orthorhombic AgCu₄Al₃ (Pmma, #51), neutral Ag antisite on the Al site (site 1 of 3), 32-atom cell, from the pure elements by DFT (r2SCAN) -> formation enthalpy 0.68 eV
monoclinic La₄IrSe₂S (P2/m, #10), neutral Se antisite on the S site, 32-atom cell, from the pure elements by hybrid DFT (HSE06) (remark: doubtful: it includes the strain energy of another functional's geometry) -> formation enthalpy 0.29 eV
orthorhombic Sr₂LaNbN₄ (Pmn2₁, #31), neutral N vacancy (site 2 of 3), 32-atom cell, from the pure elements by DFT-PBEsol -> formation enthalpy 3.26 eV
monoclinic GaAl₅P₃As₃ (Pm, #6), neutral P antisite on the As site (site 2 of 3), 24-atom cell, from the pure elements by PBEsol+D3(BJ) (remark: doubtful: it includes the strain energy of another functional's geometry) -> formation enthalpy -0.27 eV
trigonal ordered Rb₁.₅K₀.₅NaBi (P3m1, #156), neutral K antisite on the Rb site (next to 4 Bi, 3 Na and 4 Rb), 32-atom cell, from the pure elements by r2SCAN+SOC (remark: doubtful: it includes the strain energy of another functional's geometry) -> formation enthalpy -0.02 eV
orthorhombic La₄Ir₃Cu (Pmm2, #25), neutral Ir vacancy (site 1 of 3), 32-atom cell, from the pure elements by DFT-PBEsol -> formation enthalpy 0.83 eV
monoclinic ordered InP₀.₅As₀.₂₅Sb₀.₂₅ (Pm, #6), neutral P vacancy (site 4 of 4), 32-atom cell, from the pure elements by SevenNet-0 (machine-learned potential) -> formation enthalpy 1.38 eV
tetragonal La₂ScPt₃Si₄ (P-4m2, #115), neutral Sc antisite on the Pt site (5-fold site), 30-atom cell, from the pure elements by PET-OMat-S (machine-learned potential) -> formation enthalpy 2.86 eV
monoclinic Rb₂KYF₆, neutral F vacancy (site 2 of 3), 40-atom cell, from the pure elements by hybrid DFT (HSE06) -> formation enthalpy 6.56 eV
cubic Bi₅S₈ (F-43m, #216), neutral S vacancy (4-fold site), 26-atom cell, Bi-rich by DFT (LDA) (remark: doubtful: it includes the strain energy of another functional's geometry) -> formation enthalpy -0.48 eV
monoclinic Ge₂SiC (Pm, #6), neutral C self-interstitial, 24-atom cell, from the pure elements by DFT (LDA) (remark: doubtful: it includes the strain energy of another functional's geometry) -> formation enthalpy 2.57 eV
tetragonal ZrTi₂In₅ (I4/mmm, #139), neutral Zr antisite on the In site (next to 6 In, 4 Ti and 2 Zr), 32-atom cell, from the pure elements by DFT-PBEsol -> formation enthalpy 0.44 eV
trigonal TlMnAsI₆ (P312, #149), neutral Mn self-interstitial, 27-atom cell, from the pure elements by r2SCAN+rVV10 (remark: doubtful: it includes the strain energy of another functional's geometry) -> formation enthalpy -0.65 eV
cubic TaVRuAl (F-43m, #216), neutral vanadium antisite on the Ru site, 32-atom cell, from the pure elements by DFT (r2SCAN) (remark: doubtful) -> formation enthalpy 1.09 eV
tetragonal Nb₃MoRu₂ (P4/mmm, #123), neutral Nb antisite on the Ru site, 24-atom cell, from the pure elements by PET-OMat-S (machine-learned potential) -> formation enthalpy -0.13 eV
hexagonal TlCoCl₃ (P6₃/mmc, #194), neutral Tl antisite on the Co site, 30-atom cell, from the pure elements by DFT (r2SCAN) -> formation enthalpy 1.25 eV
trigonal Ba₂Pt₃Zn₆ (P31m, #157), neutral Zn vacancy (8-fold site), 33-atom cell, from the pure elements by hybrid DFT (HSE06) (remark: doubtful: it includes the strain energy of another functional's geometry) -> formation enthalpy 0.66 eV
triclinic ordered In₀.₃₇₅Ga₀.₆₂₅P₀.₂₅As₀.₇₅ (P1, #1), neutral P vacancy (site 2 of 2), 32-atom cell, from the pure elements by DFT (r2SCAN) -> formation enthalpy 2.92 eV
trigonal YAlSi (P31m, #157), neutral Si antisite on the Al site, 54-atom cell, from the pure elements by DFT (r2SCAN) -> formation enthalpy 0.66 eV
tetragonal Y₄ZnSe₃ (I4/mmm, #139), neutral Se vacancy (site 1 of 2), 32-atom cell, from the pure elements by DFT (r2SCAN) -> formation enthalpy 4.72 eV
Sc2In3 (P4/m), neutral In vacancy (next to 8 In and 4 Sc), 30-atom cell, Sc-rich by PET-OMat-S (machine-learned potential) -> formation enthalpy 0.19 eV
trigonal ordered GaTe₀.₂₅S₀.₇₅ (P3m1, #156), neutral Te antisite on the Ga site (site 4 of 4), 32-atom cell, from the pure elements by HSE06+D3(BJ) (remark: doubtful: it includes the strain energy of another functional's geometry) -> formation enthalpy 3.96 eV
cubic NbRhCu₄ (F-43m, #216), neutral Cu vacancy, 24-atom cell, from the pure elements by PET-OMAD-S (machine-learned potential) -> formation enthalpy 0.92 eV
triclinic SnGe₆ (P-1, #2), neutral Sn vacancy, 28-atom cell, Ge-rich by PET-OMAD-S (machine-learned potential) -> formation enthalpy 1.97 eV